Computed values

r2SCAN+rVV10 with PBEsol's Born charges and ε∞ gives rutile-phase TiO2 containing 2 Al in place of Ti and 2 Cl in place of O per 8 formula units (most stable arrangement identified, unstressed, Cm (No. 8), ideal rutile frame with a ≤ b, mechanically clamped monodomain at 0 K) (remark: this method missed its lab check; the cell is polar, so this may be a frozen ferroelectric's response; undoped rutile TiO2 comes out much too soft) a mean zero-frequency dielectric permittivity ε(0) of 31.5, a static relative permittivity along the a axis of 25.9, a static permittivity ε_b of 25.9 and a static ε_r along c of 42.9.
DFT (r2SCAN) gives HfO2 in the monoclinic P21/c phase with Zr on 50% of cation sites, the dopants occupying adjacent cation planes in turn, planes perpendicular to the polar-phase b axis (fully relaxed Hf16Zr16O64 supercell) an ε_r^S (static, mean) of 18.8, a minimum principal value of the static relative permittivity tensor at fixed strain of 15.5, an intermediate principal value of the clamped static dielectric tensor of 19.6 and a largest principal static dielectric constant at fixed strain of 21.4.
r2SCAN+rVV10 predicts that monoclinic (P21/c) Hf0.5Zr0.5O2 with Y on 6.25% and Ge on 3.12% of cation sites and compensating vacancies on 1.56% of O sites (fully relaxed Zr15Hf14Y2GeO63 supercell, one special quasi-random structure) has an ε_r^S (static, mean) of 18.2, a minimum principal value of the static relative permittivity tensor at fixed strain of 15.3, an intermediate principal value of the clamped static dielectric tensor of 19.0 and a largest principal static dielectric constant at fixed strain of 20.4.
DFT (LDA) predicts that tetragonal (P42/nmc) Hf0.5Zr0.5O2 with Fe on 12.5% of the cation sites and compensating vacancies on 3.12% of the O sites (stress-free, one quasi-random Hf14Zr14Fe4O62 cell) (remark: the same calculation in r2SCAN+rVV10 missed its lab check; the tetragonal cell is distorted, and is tetragonal only on average; the gap is narrow, which makes responses unsure) has an ε_r^S (static, mean) of 26.9, a minimum principal value of the static relative permittivity tensor at fixed strain of 23.2, an intermediate principal value of the clamped static dielectric tensor of 28.0 and a largest principal static dielectric constant at fixed strain of 29.4.
r2SCAN+rVV10 gives Hf0.5Zr0.5O2 in the tetragonal P42/nmc structure with Ca replacing 6.25% of the cations, charge-balanced by vacancies on 3.12% of the O sites (lattice-matched to the polar phase's (111) plane under +2% biaxial strain, own minimum-energy orientation, cation disorder from a single Hf15Zr15Ca2O62 SQS) (remark: this method missed its lab check; the tetragonal cell is distorted, and is tetragonal only on average) an ε_r^S (static, mean) of 32.0, an out-of-plane static permittivity at fixed strain, fourfold axis about 55° from the film normal of 23.9, a minimum principal value of the static relative permittivity tensor at fixed strain of 23.0, an intermediate principal value of the clamped static dielectric tensor of 28.5 and a largest principal static dielectric constant at fixed strain of 44.6.
DFT (LDA) predicts that monoclinic (P21/c) Hf0.5Zr0.5O2 (clamped to the polar phase's (111) plane at +3% biaxial strain, in its own lowest orientation, one quasi-random Hf16Zr16O64 cell) (remark: not checked against measurements) has an ε_r^S (static, mean) of 19.8, a clamped out-of-plane static dielectric constant, long axis tilted ~55° and 2-fold axis ~55° from the film normal, the normal lying within the obtuse angle of 20.0, a direction-averaged optical permittivity of 5.28, a minimum principal value of the static relative permittivity tensor at fixed strain of 16.2, an intermediate principal value of the clamped static dielectric tensor of 20.9 and a largest principal static dielectric constant at fixed strain of 22.5.
hybrid DFT (HSE06) predicts that lanthanum and tungsten co-doped Hf0.5Zr0.5O2, monoclinic P21/c polymorph, 12.5% and 6.25% of cation sites respectively (fully relaxed Hf13Zr13La4W2O64 supercell, one special quasi-random structure) (remark: the monoclinic phase is strongly distorted; linear only in small fields) has an ε_r^S (static, mean) of 26.1, a minimum principal value of the static relative permittivity tensor at fixed strain of 18.5, an intermediate principal value of the clamped static dielectric tensor of 28.6 and a largest principal static dielectric constant at fixed strain of 31.1.
hybrid DFT (HSE06) gives monoclinic (P21/c) Hf0.5Zr0.5O2 with Ge on 25% of the cation sites (stress-free, one quasi-random Hf12Zr12Ge8O64 cell) (remark: the monoclinic phase is strongly distorted) an ε_r^S (static, mean) of 20.1, a minimum principal value of the static relative permittivity tensor at fixed strain of 15.6, an intermediate principal value of the clamped static dielectric tensor of 19.9 and a largest principal static dielectric constant at fixed strain of 24.8.
DFT (LDA) predicts that perovskite SrHfO3 with 2 Sc for Hf and 1 O vacancy in 8 formula units (lowest arrangement found, stress-free, space group Pm, pseudocubic axes a ≤ b ≤ c, single domain at 0 K and fixed strain) (remark: the same calculation in r2SCAN+rVV10 missed its lab check) has a mean zero-frequency dielectric permittivity ε(0) of 25.1, a static relative permittivity along the a axis of 26.8, a static permittivity ε_b of 24.3 and a static ε_r along c of 24.3.
DFT (r2SCAN) gives monoclinic (P21/c) HfO2 with Ga on 18.8% of the cation sites and compensating vacancies on 4.69% of the O sites (stress-free, one quasi-random Hf26Ga6O61 cell) an ε_r^S (static, mean) of 16.9, a minimum principal value of the static relative permittivity tensor at fixed strain of 15.1, an intermediate principal value of the clamped static dielectric tensor of 17.3 and a largest principal static dielectric constant at fixed strain of 18.2.
r2SCAN+rVV10 gives tetragonal (P42/nmc) HfO2 with Al on 6.25% of the cation sites and Ta on 6.25% of the cation sites (clamped to the polar phase's (001) plane at +2% biaxial strain, in its own lowest orientation, one quasi-random Hf28Al2Ta2O64 cell) (remark: this method missed its lab check; the tetragonal cell is distorted, and is tetragonal only on average) an ε_r^S (static, mean) of 31.9, a clamped static out-of-plane κ for a fourfold axis lying in the film plane of 32.6, a minimum principal value of the static relative permittivity tensor at fixed strain of 16.8, an intermediate principal value of the clamped static dielectric tensor of 32.4 and a largest principal static dielectric constant at fixed strain of 46.4.
DFT (LDA) gives tetragonal (P42/nmc) ZrO2 with Ca on 3.12% of the cation sites and compensating vacancies on 1.56% of the O sites (clamped to the polar phase's (001) plane at +1% biaxial strain, in its own lowest orientation, one quasi-random Zr31CaO63 cell) (remark: the same calculation in r2SCAN+rVV10 missed its lab check) an ε_r^S (static, mean) of 52.4, a clamped static out-of-plane κ for a fourfold axis lying in the film plane of 65.2, a minimum principal value of the static relative permittivity tensor at fixed strain of 20.5, an intermediate principal value of the clamped static dielectric tensor of 63.2 and a largest principal static dielectric constant at fixed strain of 73.5.
DFT (PBEsol) predicts that perovskite-type SrSnO3 ((110) thin film, 0% in-plane biaxial strain, P-1, pseudocubic setting with a ≤ b, single domain, clamped cell, 0 K) (remark: not checked against measurements; functionals give different space groups) has a mean zero-frequency dielectric permittivity ε(0) of 17.2, an out-of-plane ε(0) of 17.4, a static relative permittivity along the a axis of 18.2, a static permittivity ε_b of 16.7 and a static ε_r along c of 16.6.
r2SCAN+rVV10 gives t-phase Hf0.5Zr0.5O2 (space group P42/nmc) with 12.5 cation% In and 12.5 cation% Nb (fully relaxed Hf12Zr12In4Nb4O64 supercell, one special quasi-random structure) (remark: this method missed its lab check; the cell is held, and may deform if free; linear only in small fields; functionals disagree widely) an ε_r^S (static, mean) of 98.9, a minimum principal value of the static relative permittivity tensor at fixed strain of 18.2, an intermediate principal value of the clamped static dielectric tensor of 70.4 and a largest principal static dielectric constant at fixed strain of 208.0.
DFT (LDA) gives a perovskite BaTiO3 supercell of 8 formula units with 1 Ba replaced by Ti and another 1 Ba removed (lowest-energy configuration found, zero stress, space group Pm, pseudocubic axes a ≤ b ≤ c, single-domain response at 0 K and constant strain) (remark: the same calculation in r2SCAN+rVV10 missed its lab check; the cell is polar, so this may be a frozen ferroelectric's response) a mean zero-frequency dielectric permittivity ε(0) of 44.4, a static relative permittivity along the a axis of 69.6, a static permittivity ε_b of 47.2 and a static ε_r along c of 16.6.
DFT (r2SCAN) predicts that t-phase (P42/nmc) HfO2 with Y and Ti dopants on 12.5% and 6.25% of the cation sites and compensating vacancies on 3.12% of the O sublattice (fully relaxed Hf26Y4Ti2O62 supercell, one special quasi-random structure) (remark: the same calculation in r2SCAN+rVV10 missed its lab check; the tetragonal cell is distorted, and is tetragonal only on average) has an ε_r^S (static, mean) of 30.0, a minimum principal value of the static relative permittivity tensor at fixed strain of 26.5, an intermediate principal value of the clamped static dielectric tensor of 28.8 and a largest principal static dielectric constant at fixed strain of 34.7.
DFT (LDA) gives (Ba, Ta) co-doped anatase TiO2 (1 Ba_Ti + 2 Ta_Ti in 8 f.u.) (most stable of the configurations tested, unstressed P2 structure, axes as in ideal anatase with a ≤ b, single-domain constant-strain values at 0 K) (remark: the same calculation in r2SCAN+rVV10 missed its lab check) a mean zero-frequency dielectric permittivity ε(0) of 30.8, a static relative permittivity along the a axis of 35.5, a static permittivity ε_b of 35.5 and a static ε_r along c of 21.5.
hybrid DFT (HSE06) predicts that ZrO2 in the polar orthorhombic Pca2₁ phase with Al on 12.5% of the cation sublattice, layered by filling adjacent cation planes ⊥ b in turn, and charge-compensating vacancies on 3.12% of O sites (fully relaxed Zr28Al4O62 supercell) (remark: the polar phase is strongly distorted; linear only in small fields) has an ε_r^S (static, mean) of 28.7, an ε_a at fixed strain (static, long axis) of 20.4, a strain-clamped static dielectric constant ε_bb of 27.1 and an ε_33^S (static, polar axis c) of 38.7.
DFT (PBEsol) predicts that vacancy-compensated Sc-doped Hf0.5Zr0.5O2 (monoclinic, P21/c) with 6.25% Sc on cation sites and 1.56% vacancies on O sites (lattice-matched to the polar phase's (001) plane under -1% biaxial strain, own minimum-energy orientation, cation disorder from a single Hf15Zr15Sc2O63 SQS) (remark: not checked against measurements) has an ε_r^S (static, mean) of 18.6, a static permittivity normal to the film at fixed strain, with its long axis along the film's normal and its twofold axis in the film's plane of 16.0, a direction-averaged optical permittivity of 5.11, a minimum principal value of the static relative permittivity tensor at fixed strain of 15.7, an intermediate principal value of the clamped static dielectric tensor of 19.7 and a largest principal static dielectric constant at fixed strain of 20.4.
DFT (r2SCAN) gives t-phase (P42/nmc) ZrO2 with Y and Sc dopants on 6.25% and 6.25% of the cation sites and compensating vacancies on 3.12% of the O sublattice (fully relaxed Zr28Y2Sc2O62 supercell, one special quasi-random structure) (remark: the same calculation in r2SCAN+rVV10 missed its lab check) an ε_r^S (static, mean) of 41.0, a minimum principal value of the static relative permittivity tensor at fixed strain of 26.4, an intermediate principal value of the clamped static dielectric tensor of 34.4 and a largest principal static dielectric constant at fixed strain of 62.4.
DFT (LDA) gives HfO2:Ti (6.25 cat%) in the monoclinic P21/c phase (lattice-matched to the polar phase's (001) plane under -1% biaxial strain, own minimum-energy orientation, cation disorder from a single Hf30Ti2O64 SQS) (remark: not checked against measurements) an ε_r^S (static, mean) of 18.0, a static permittivity normal to the film at fixed strain, with its long axis along the film's normal and its twofold axis in the film's plane of 14.9, a direction-averaged optical permittivity of 5.16, a minimum principal value of the static relative permittivity tensor at fixed strain of 14.5, an intermediate principal value of the clamped static dielectric tensor of 19.2 and a largest principal static dielectric constant at fixed strain of 20.4.
DFT (LDA) gives perovskite-type BaSnO3 ((111) epilayer, in-plane strain +2%, space group R-3c, pseudocubic a ≤ b ≤ c, monodomain, strain clamped, T = 0 K) (remark: not checked against measurements; functionals give different space groups) a mean zero-frequency dielectric permittivity ε(0) of 21.3, an out-of-plane ε(0) of 20.5, a static relative permittivity along the a axis of 21.3, a static permittivity ε_b of 21.3 and a static ε_r along c of 21.3.
DFT (r2SCAN) predicts that t-phase HfO2 (space group P42/nmc) with 6.25 cation% Ca and 6.25 cation% Mo (fully relaxed Hf28Ca2Mo2O64 supercell, one special quasi-random structure) (remark: the same calculation in r2SCAN+rVV10 missed its lab check; the tetragonal cell is distorted, and is tetragonal only on average; the cell is held, and may deform if free) has an ε_r^S (static, mean) of 31.0, a minimum principal value of the static relative permittivity tensor at fixed strain of 22.8, an intermediate principal value of the clamped static dielectric tensor of 31.4 and a largest principal static dielectric constant at fixed strain of 38.9.
r2SCAN+rVV10 gives Ce-doped polar orthorhombic ZrO2 (Pca2₁) with Ce on 12.5% of cation sites ((111) film, in-plane biaxial strain +2%, a single quasi-random Zr28Ce4O64 configuration) (remark: not checked against measurements) an ε_r^S (static, mean) of 31.0, an out-of-plane static dielectric constant at fixed strain of 29.6, a direction-averaged optical permittivity of 5.29, an ε_a at fixed strain (static, long axis) of 24.4, a strain-clamped static dielectric constant ε_bb of 32.3 and an ε_33^S (static, polar axis c) of 36.4.